rev-vdW-DF2 predicts that Ba2N (space group R-3m, No. 166) (remark: doubtful: it includes the strain energy of another functional's geometry) has a formation energy per atom of -0.59 eV/atom.
PBEsol predicts that NbTe4 (space group P4/mcc, No. 124) has a formation energy per atom of -0.34 eV/atom.
PBEsol gives Al5Cd2 (space group I4/mmm, No. 139) a formation energy per atom of 0.08 eV/atom.
RPBE gives AuCoZr4 (space group I422, No. 97) (remark: doubtful: it includes the strain energy of another functional's geometry) a formation energy per atom of -0.28 eV/atom.
SCAN gives Cd3S2Se (space group Imm2, No. 44) (remark: doubtful: it includes the strain energy of another functional's geometry) a formation energy per atom of -0.74 eV/atom.
LDA predicts that ZnMgGe2O4 (space group Pm, No. 6) (remark: doubtful: it includes the strain energy of another functional's geometry) has a formation energy per atom of -1.67 eV/atom.
r2SCAN+rVV10 gives PbTi3 (space group P6_3/mmc, No. 194) (remark: doubtful: it includes the strain energy of another functional's geometry) a formation energy per atom of -0.11 eV/atom.
PW91 gives SiGe3 (space group Cm, No. 8) (remark: doubtful: it includes the strain energy of another functional's geometry) a formation energy per atom of 0.10 eV/atom.
LDA gives Cu6BrCl5 (space group P31m, No. 157) a formation energy per atom of -0.52 eV/atom.
PET-MAD-S 1.6 (machine-learned potential) predicts that HfGeSiN4 (space group P2_1/m, No. 11) has a formation energy per atom of -1.00 eV/atom.
optB88-vdW predicts that Ga4TeSeS2 (space group P3m1, No. 156) has a formation energy per atom of -0.57 eV/atom.
PBE predicts that Sb4Se3Te3 (space group C2/m, No. 12) (remark: doubtful: it includes the strain energy of another functional's geometry) has a formation energy per atom of -0.15 eV/atom.
rSCAN predicts that In4ZnMgS8 (space group F-43m, No. 216) (remark: doubtful: it includes the strain energy of another functional's geometry) has a formation energy per atom of -0.95 eV/atom.
MACE-MPA-0 (machine-learned potential) gives TaNbSb2O10 (space group P1) a formation energy per atom of -2.15 eV/atom.
PBE predicts that Si6C3SnGe2 (space group Cm) has a formation energy per atom of 0.37 eV/atom.
PW91 predicts that HfZrC2 (space group P4/mmm) (remark: doubtful: it includes the strain energy of another functional's geometry) has a formation energy per atom of -1.03 eV/atom.
r2SCAN gives Ba2GeSe2S2 (space group P2_1/m, No. 11) a formation energy per atom of -1.64 eV/atom.
PBE gives TaAsP (space group C2/m) a formation energy per atom of -0.57 eV/atom.
PBEsol gives Fe3W2MoGe2 (space group Pmmm, No. 47) (remark: doubtful: it includes the strain energy of another functional's geometry) a formation energy per atom of 0.16 eV/atom.
PBE gives Sn4HfGe3N8 (space group Pm) (remark: doubtful: it includes the strain energy of another functional's geometry) a formation energy per atom of -0.04 eV/atom.
PBE+D4 predicts that NaC (space group I41/acd) (remark: doubtful: it includes the strain energy of another functional's geometry) has a formation energy per atom of 0.28 eV/atom. Experimentally, NaC (I41/acd) has a formation enthalpy of 17.16 kJ/mol for Na2C2 (298 K).
PBE+D3(BJ) predicts that La8O4Se3S5 (space group P1, No. 1) (remark: doubtful: it includes the strain energy of another functional's geometry) has a formation energy per atom of -2.79 eV/atom.
r2SCAN predicts that Ta2O5 (space group Pmmn, No. 59) (remark: doubtful: it includes the strain energy of another functional's geometry) has a formation energy per atom of -3.08 eV/atom. Measurements on Ta2O5 (phase not stated) find a formation enthalpy of -489 kcal/mol (298 K).
PBE predicts that Zn3Ge (space group I4/mmm) has a formation energy per atom of 0.12 eV/atom.